## trigonal Cd3Mg3Se2Te4 (space group P3m1)
MACE-MPA-0 (machine-learned potential) results
bulk modulus B: 36 GPa

## tetragonal CuAgCo5 (space group I4mm)
EAM (force field) results
polycrystalline shear modulus in the Voigt-Reuss-Hill approximation: 49.97 GPa
modulus of elasticity (Hill average): 134.6 GPa
stiffness matrix element C11: 224.4 GPa
stiffness matrix element C12: 80.33 GPa
stiffness matrix element C13: 134.0 GPa
stiffness matrix element C33: 168.5 GPa

## monoclinic C6H7N3O3 (space group P2_1/c), +1.6% biaxial strain in the (001) plane
N12 results
harmonic mean of the directional hole effective masses: 5.832 m_e

## orthorhombic Al2NiIr2MnZr2 (space group Fmm2)
GGA-PBEsol results
DOS within ~0.4 eV of E_F: 0.559 states/eV per atom

## trigonal Pd2CoTi2Si4 (space group P-3m1)
r²SCAN results
lattice parameter a: 4.025 angstrom
c: 9.884 angstrom
density ρ: 5.746 g/cm³
mean distance to the closest neighbouring atom: 2.413 angstrom
minimum first-shell distance around Ti: 2.343 angstrom
first-shell Ti bond distance (max.): 2.518 angstrom

## tetragonal Ni5Pt3 (space group P4/mmm)
optB88-vdW+SOC results
magnetic moment per atom: 0.5 Bohr magnetons per atom

## orthorhombic AuScBaTe3 (space group Cmcm), -2.4% biaxial strain in the (001) plane
PET-OMat-S+D3(BJ) (machine-learned potential) results
strain energy per atom: 10.97 meV atom⁻¹
⟨σ_∥⟩ (tension positive): -2.640 GPa

## monoclinic Y4SiO8 (space group C2/m)
r²SCAN results
electron band mass: 0.57 m_e

## orthorhombic HZnOF (space group Pmn2_1)
QSGW results
computed minimum direct band gap: 7.397 eV

## orthorhombic Cd2HgSSe2 (space group Imm2)
r²SCAN results
enthalpy of formation: -0.6 eV/atom

## trigonal Mn2GeCl6 (space group P-31m)
rev-vdW-DF2 results
remark: doubtful
electron band mass: 4.74 m_e

## tetragonal Ru2TiTa (space group P4/mmm)
r²SCAN results
enthalpy of formation: -0.6 eV/atom